At the SevenNet-0 (machine-learned potential) level, neutral rhodium on the antimony site in trigonal Ba$_{6}$RhSb$_{2}$ [P31m, no. 157] (27-site supercell, all Δμ = 0 relative to the elemental phases) shows a formation enthalpy of 2.80 eV.

At the vdW-DF2 level, a neutral Sb vacancy (next to 1 Al and 3 In) in InAlSb2 [R3m] (32-atom cell, from the pure elements) (remark: doubtful: it includes the strain energy of another functional's geometry) shows a formation enthalpy of 0.81 eV.

At the BEEF-vdW level, a neutral vacant aluminum site in hexagonal HfAuAl [P6$_{3}$/mmc, no. 194] (36-site supercell, all Δμ = 0 relative to the elemental phases) (remark: doubtful: it includes the strain energy of another functional's geometry) shows a formation enthalpy of 1.68 eV.

At the LAK level, a neutral Sn vacancy (7-fold site) in Pt3Sn4 [R-3m] (28-atom cell, Sn-rich) (remark: doubtful: it includes the strain energy of another functional's geometry) shows a formation enthalpy of 0.18 eV.

At the AM05 level, neutral bismuth on the copper site in hexagonal BaCuBi [P$\bar{6}$m2, no. 187] (24-site supercell, all Δμ = 0 relative to the elemental phases) shows a formation enthalpy of 0.03 eV.

At the MS-PBEl level, a neutral vacant aluminum site (site 3 of 3) in hexagonal ScAl$_{2}$N$_{3}$ [P$\bar{6}$m2, no. 187] (48-site supercell, all Δμ = 0 relative to the elemental phases) (remark: doubtful: it includes the strain energy of another functional's geometry) shows a formation enthalpy of 7.03 eV.

At the DFT-HSE06 level, a neutral native lead interstitial in monoclinic MgPb$_{3}$SnS$_{5}$ [Cm, no. 8] (30-site supercell, all Δμ = 0 relative to the elemental phases) shows a formation enthalpy of 2.46 eV.

At the DFT-r2SCAN level, a neutral vacant platinum site (site 4 of 5) in tetragonal Pt$_{12}$AgZn$_{3}$ [P4/mmm, no. 123] (32-site supercell, all Δμ = 0 relative to the elemental phases) shows a formation enthalpy of 0.91 eV.

According to DFT-r2SCAN, neutral selenium on the sulfur site (site 3 of 3) in monoclinic Mg$_{2}$Pb$_{2}$S$_{3}$Se [Pm, no. 6] (32-site supercell, all Δμ = 0 relative to the elemental phases) has a formation enthalpy of 0.30 eV.

At the DFT-PBEsol level, a neutral vacant yttrium site in tetragonal Y$_{2}$PtNi$_{3}$Si$_{4}$ [P$\bar{4}$m2, no. 115] (30-site supercell, all Δμ = 0 relative to the elemental phases) shows a formation enthalpy of 4.83 eV.

At the r2SCAN+SOC level, a neutral nitrogen interstitial defect in rhombohedral AgZn$_{5}$Ga$_{4}$ [R$\bar{3}$m, no. 166] (40-site supercell, all Δμ = 0 relative to the elemental phases) (remark: doubtful: it includes the strain energy of another functional's geometry) shows a formation enthalpy of 0.90 eV.

At the DFT-r2SCAN level, neutral nickel on the cobalt site in hexagonal LaCoNi [P$\bar{6}$m2, no. 187] (24-site supercell, all Δμ = 0 relative to the elemental phases) shows a formation enthalpy of -0.92 eV.

At the DFT-r2SCAN level, a neutral vacant cesium site in cubic Cs$_{2}$NaTlF$_{6}$ [Fm$\bar{3}$m, no. 225] (40-site supercell, all Δμ = 0 relative to the elemental phases) shows a formation enthalpy of 7.32 eV.

At the DFT-PBEsol level, a neutral vacant carbon site (site 4 of 4) in monoclinic WMo$_{3}$C$_{2}$ [P2, no. 3] (24-site supercell, all Δμ = 0 relative to the elemental phases) shows a formation enthalpy of 1.11 eV.

At the DFT-r2SCAN level, a neutral vacant ruthenium site in rhombohedral VRuCoSi$_{3}$ [R3m, no. 160] (24-site supercell, all Δμ = 0 relative to the elemental phases) shows a formation enthalpy of 1.34 eV.

According to MACE-MPA-0 (machine-learned potential), neutral iodine on the copper site in tetragonal Cu$_{2}$ZnI$_{4}$ [I$\bar{4}$2m, no. 121] (35-site supercell, all Δμ = 0 relative to the elemental phases) has a formation enthalpy of 1.05 eV.